DFT results

1. supported Pt_3 cluster on bare c-TaN(100) with a distorted substrate, most stable configuration found, no reaction with the surface: r²SCAN+rVV10 (remark: this method missed its lab check; rests on an intact structure that is metastable against reacting with the surface; the program warned about an electronic state; the slab's magnetism may be an artefact; a soft, vacancy-free slab, unlike the real crystal) single-atom removal energy, referenced to an isolated adatom on the surface 1.06 eV
2. Al0.67Sc0.33N:Be (layered hexagonal, planarity enforced, Be = 6.25% of cations, compensating V_N = 2.08% of N sites), 0 GPa, Al29Sc16Be3N47 quasirandom supercell, single configuration: r²SCAN+rVV10 Bader charge of Al (average) 2.51 e, Bader charge of Sc (average) 1.87 e, Bader charge of Be (average) 1.73 e, Bader charge of N (average) -2.29 e
3. hafnium(IV) silicate in I41/amd, silicon on the hafnium site, charge +1, spin 1/2, about C1 symmetry, nucleus: O with 1 Si at 1.67 Å and 1 Hf at 2.15 Å, with the most spin: DFT-HSE06 (remark: a lower, rearranged state exists) smallest-magnitude principal value of the ¹⁷O hyperfine tensor 64.1 MHz, intermediate-magnitude principal value of the ¹⁷O hyperfine tensor 65.2 MHz, ¹⁷O HFC principal value A_ii (greatest in magnitude) -282 MHz, core-polarisation term of the isotropic ¹⁷O HFCC 97.3 MHz
4. aqueous species Pb(NH3)2(OH)(H2O)⁺, distorted seesaw, singlet: ωB97M-V/SMD//B3LYP-D4 with no outer waters lowest Wiberg bond order from Pb to ammonia 0.34, highest Wiberg bond order from Pb to ammonia 0.37, Pb–hydroxido Wiberg BO 0.57, Wiberg bond index between lead and the aqua ligand 0.14
5. Si + Ta system (two neutral atoms in free space), lowest state found, E(AB) − E(A) − E(B): scalar-relativistic PBE0 (remark: not checked against measurements) pair interaction energy at an interatomic distance of 0.25 Å 9579.2 eV, pair interaction energy at an interatomic distance of 0.3 Å 6077.0 eV, pair interaction energy at an interatomic distance of 0.35 Å 4058.9 eV, pair interaction energy at an interatomic distance of 0.4 Å 2821.8 eV, pair interaction energy at an interatomic distance of 0.45 Å 2010.5 eV, pair interaction energy at an interatomic distance of 0.5 Å 1452.3 eV
6. gas-phase reaction [CoCl2]2 → 2 CoCl2: ωB97M-V//PBE0-D3(BJ) (remark: not checked against measurements; spin-contaminated; a ground state's spin is unsure) dissociation enthalpy at 298 K 121.9 kJ mol⁻¹, ΔG_rxn at 298 K and 1 bar 80 kJ mol⁻¹, ΔG_rxn at 500 K and 1 bar 48 kJ mol⁻¹, ΔG_rxn at 700 K and 1 bar 16 kJ mol⁻¹
7. GaCl(NC4H8)⁺ + Cl dissociation pathway of isolated GaCl2(NC4H8)⁺, ligand: pyrrolidino: ωB97M-V//ωB97X-D3(BJ) (remark: not checked against measurements) energy of dissociation at 0 K 3.35 eV
8. bare ruthenium(0001), reaction C7H5O* + H2O → benzaldehyde + OH* at a full inhibitor layer of benzaldehyde (bound by benzaldehyde → C7H5O* + ½ H2; 2.5 per nm²), 1.57 nm² surface unit cell: rev-vdW-DF2//r²SCAN+rVV10 (remark: r2SCAN+rVV10 missed its lab check on layers' densities and losses) transition-state energy relative to the separated reactants 0.66 eV, reaction energy with the products still adsorbed, referenced to the separated reactants -0.95 eV, reaction energy from the separated reactants to the separated products 2.39 eV, desorption energy E_des of the gas-phase product 3.33 eV